Calculated properties

At the PBEsol on HSE06 geometries level, a Sc–Ti defect pair (Sc_Al–Ti_Al) in 2H-AlN (charge -1, spin 1, about Cs symmetry, nucleus: Al with 4 N at 1.84 to 1.90 Å, 3.16 Å from the atom with the most spin, mean of 2 alike) (remark: the isotropic part lacks core polarization) shows an isotropic ²⁷Al hyperfine coupling a of 4.49 MHz and an axial ²⁷Al hyperfine coupling b (A∥ = a + 2b) of 0.51 MHz.

According to r²SCAN+rVV10, the band of the Si-C stretch of CH3 bonded to Si (one mode per cell) at the reacting site after the step SiMe3(NMe2) → SiMe3* + NMe2* on bare Mo(110) (1.1 nm² cell) (remark: the product may have lower forms) has a mean length of the stretching bonds of 1.899 Å and a Cartesian force constant between the bond's two atoms (along the bond) of 11.9 eV/Å².

According to r²SCAN on r²SCAN+rVV10 geometries, a surface Si atom (bonded to 4 Ti and 3 Si, and to Sn of the adsorbate; level with the adsorbate-free surface's top heavy atom) beside intact adsorbed Sn(NMe2)4 on TiSi₂(001) (Strukturbericht C54, clean surface) (coverage = 0.64/nm2) (remark: the thin slab distorts; the surface is metastable, as it has a lower form; partly dissociated, with a bond stretched by over 18%; at best metastable, as a reacted form is lower) has a Bader charge of Si (ground state) of -0.61 e and a Bader charge of Si (with the core hole, counting its charge) of -1.09 e.

At the ωB97X-D3(BJ) level, the gas-phase oxidative addition RuCl4 + HI → RuHCl4I (remark: a ground state's spin is unsure) shows a Hirshfeld charge on the Ru in the first reactant of 0.51 e.

At the r2SCAN meta-GGA level, a Si–vacancy defect pair (Si_As–v_As) in zinc-blende GaAs (net magnetization 0 μB (q = 0), 1 μB (q = -1)) (remark: one charge is never the lowest (negative U); other motions may carry the capture; such barriers missed their lab check, and real ones can be far lower) shows a Marcus capture barrier (hole capture at charge -1) of 0.11 eV.

According to HSE06-D3(BJ)//r²SCAN+rVV10, the etch step (*O)2SiF2 + HF(g) → (*O)SiF3 + *OH (HF breaking the Si-O back bond, with a neighbouring group of the surface as the proton's relay; once the site has reacted with 1 HF) on α-cristobalite SiO₂(101) with 4.9 NH₂ per 100 Å² (1.63 nm² surface cell) (remark: the surface is metastable, as it has a lower form) has a calculated gap of the thin slab with its surface states (before the step) of 6.05 eV, a highest occupied level of the slab (before the step, relative to vacuum) of -6.88 eV, a lowest unoccupied level of the slab (before the step, relative to vacuum) of -0.83 eV and a calculated gap of the thin slab with its surface states (with the products adsorbed) of 6.14 eV.

At the r²SCAN with HSE06 band edges level, Re on Ca's site in CaF2 (Fm-3m) (remark: spin-orbit coupling matters here, and is left out; less sure for a partly filled d or f shell; an unsure finite-size correction; the carriers may be the host's own; a charge may not be stable; the host's gap may be too narrow) shows a transition level above valence band (+4/+3) of 0.90 eV and a transition level below conduction band (+4/+3) of 8.55 eV.

According to r2SCAN meta-GGA, a Hf–Y defect pair (Hf_Zr–Y_Zr) in monoclinic ZrO₂ (P2₁/c) (q = -1) has a Bader charge of O (mean over 2 atoms 3.0 Å from the defect's centre) of -1.37 e, a Bader charge of Zr (one atom 3.1 Å from the defect's centre) of 2.65 e, a Bader charge of O (one atom 3.3 Å from the defect's centre) of -1.31 e, a Bader charge of O (one atom 3.9 Å from the defect's centre) of -1.30 e, a Bader charge of O (mean over 2 atoms 4.0 Å from the defect's centre, the lower in value of 2 sorts there) of -1.37 e and a Bader charge of O (one atom 4.0 Å from the defect's centre, the higher in value of 2 sorts there) of -1.31 e.

According to HSE06-D3(BJ)//r²SCAN+rVV10, the ligand transfer F* + Al(CH3)3 → CH3* + AlF(CH3)2, which hands CH3 to a top Al atom (originally bonded to 5 F) on α-AlF₃ (11-20) surface (1.39 nm² surface cell) (remark: not checked against measurements) has an energy of the most strongly bound state found (relative to the separated reactants) of -2.65 eV and a reaction energy (from the most strongly bound state found to the separated products) of 2.33 eV.

According to HISS, a Hf–H defect pair (Hf_Al–Hᵢ) in sapphire (Al₂O₃) (net magnetization 1 μB (q = +1), 0 μB (q = 0)) (remark: one charge is never the lowest (negative U); such values missed their lab check) has an emission width at 0 K (electron capture at charge +1) of 0.79 eV and an emission width at 0 K (hole capture at charge 0) of 0.78 eV.

At the harmonic transition-state theory on optB88-vdW//rev-vdW-DF2 level, SiH₂Cl₂(ads) → SiHCl₂(ads) + H(ads) on NbSi₂(10-12) (Si termination, I precoverage 5.2 nm⁻²) (surface cell area 1.53 nm²) (remark: the same calculation in rev-vdW-DF2 missed its lab check on clean surfaces' barriers; the layer rearranges into a higher form than its reference, and a lower one may exist; the barrier may be far too high, as the top wasn't joined to the reactant; no saddle, as the path falls straight to the products) shows a log10 of the backward rate constant in s⁻¹ (300 °C, per site at unit coverages) of 5.1.

At the HSE06-D3(BJ)//r²SCAN+rVV10 with a ωB97M-V cluster correction level, the reaction SbH3(g) → SbH2* + H* (dissociative adsorption; SbH2 goes to the Sn atom and H to the Ge atom) at the two atoms of one dimer (bare Ge and bare Sn) on hydrogen-passivated (2×1) reconstruction of the germanium (001) surface, outside the reaction site (2.56 nm² surface cell) (remark: not checked against measurements) shows an adsorption energy before reaction (negative if bound) of -0.91 eV.

According to TASK on r²SCAN geometries, wz-CdSe (P6_3mc) with 2.78% Al substitution on the Cd sublattice, 4.9×10²⁰ cm⁻³ (regular array of uncharged dopant atoms, r2SCAN+rVV10-optimized cell of the undoped host, spin-orbit effects omitted) (remark: not checked against measurements) has a band velocity relative to the undoped band's (corrected for the array's band folding, at the Fermi surface) of 0.99, a spectral weight kept by the unfolded band (at the Fermi surface) of 98 %, a share of the band on Al (at the Fermi surface) of 1.1 % and a share of the band on the replaced atom before doping (at the Fermi surface) of 1.5 %.

At the LAK on r²SCAN geometries level, an O atom (bonded to 2 In and 1 Zn; to 2 In and 2 Zn without the defect; 3.11 Å from the defect) at an O vacancy (charge +2; the missing O was bonded to 3 In; nearest metals In at 2.3 Å, In at 2.3 Å, In at 2.4 Å, Zn at 3.1 Å and In at 3.6 Å) in amorphous In-Zn-O with In:Zn = 2:1 (remark: such values missed their lab check; a learned potential made the glass) shows a quadrupole coupling C_Q of ¹⁷O of 3.45 MHz.

At the HISS level, V_Ga near the interface of Al₂SiO₅ with the (0001) face of GaN (GaN side of interface 2, the N-face (000-1) of GaN facing Al₂SiO₅, 1.5 Å in, 4 N neighbours) (remark: one site in one model; the defect moves or rebonds away from this site; the same calculation in HSE06 missed its lab check) shows an effective correlation energy U (charge +1) of -0.15 eV and an effective correlation energy U (charge 0) of -0.34 eV.

According to HSE06 on r²SCAN geometries, a Zn atom (bonded to 5 O; 3.25 Å from the defect) at an O vacancy with one H 2.3 Å away (charge -1; as H on metal; the missing O was bonded to 1 Ga and 3 Zn; the metals nearest to the vacant site are Zn at 1.3 Å, Ga at 1.5 Å, Zn at 2.0 Å, Zn at 2.4 Å and Zn at 3.5 Å) in amorphous Ga-Zn oxide (Ga:Zn = 1:5) (remark: such values missed their lab check; a learned potential made the glass; metals trap two of the electrons, and in HSE06 such forms are almost never as stable as charge +1) has a quadrupole coupling C_Q of ⁶⁷Zn of -13.6 MHz.